{"formula": "rutile TiO2 with 1 Sr for Ti and 2 F for O in 16 formula units", "case": "lowest arrangement found, stress-free, space group P1", "xc": "DD-PBE0 on r2SCAN+rVV10 geometries", "remark": "not checked against measurements; the rutile cell can't hold a distortion that may lower it", "calculated band gap [eV]": 3.29}
{"formula": "perovskite CaTiO3:La,Al (3 La_Ca + 3 Al_Ti per 8 f.u.)", "case": "one quasi-random cell, stress-free, space group P1", "xc": "HSE06 on r2SCAN+rVV10 geometries", "remark": "not checked against measurements", "calculated band gap [eV]": 3.68}
{"formula": "Ce-doped t-HfO2 (P42/nmc, 12.5% Ce on cation sites)", "case": "clamped to the polar phase's (111) plane at +2% biaxial strain, in its own lowest orientation, one quasi-random Hf28Ce4O64 cell", "xc": "HSE06 on r2SCAN+rVV10 geometries", "remark": "not checked against measurements; the tetragonal cell is distorted, and is tetragonal only on average", "calculated band gap (counting any defect levels) [eV]": 3.80}
{"formula": "rutile TiO2", "case": "(110) film strained 50% of the way to the lattice of WO2, space group Imma", "xc": "DFT-LDA", "remark": "not checked against measurements", "calculated band gap [eV]": 1.95}
{"formula": "Sr/Zr co-substituted wurtzite GaN with cation-site fractions of 8.33% Sr and 8.33% Zr", "case": "stress-free, one quasi-random Ga40Sr4Zr4N48 cell", "xc": "HSE06 on r2SCAN+rVV10 geometries", "remark": "this method missed its lab check", "calculated band gap (counting any defect levels) [eV]": 2.65}
{"formula": "indium and tantalum co-doped tetragonal-phase Hf0.5Zr0.5O2 (P42/nmc), at 3.12% and 3.12% of cation sites, respectively", "case": "stress-free, one quasi-random Hf15Zr15InTaO64 cell", "xc": "HSE06 on r2SCAN+rVV10 geometries", "remark": "not checked against measurements", "calculated band gap (counting any defect levels) [eV]": 5.59}
{"formula": "polar orthorhombic ZrO2 (space group 29) with cation-site Dy at 6.25% and compensating O vacancies on 1.56% of the O sublattice", "case": "stress-free, one quasi-random Zr30Dy2O63 cell, uniform polarization reversal with oxygen crossing the cation planes, through Pbcm", "xc": "HSE06 on r2SCAN+rVV10 geometries", "remark": "4f levels left out", "calculated band gap (at the transition state) [eV]": 4.64}
{"formula": "antipolar orthorhombic (Pbca) HfO2 where V fills 12.5% and charge-compensating vacancies fill 3.12% of the cation sites", "case": "stress-free, one quasi-random Hf27V4O64 cell", "xc": "HSE06 on r2SCAN+rVV10 geometries", "remark": "not checked against measurements", "calculated band gap (counting any defect levels) [eV]": 2.95}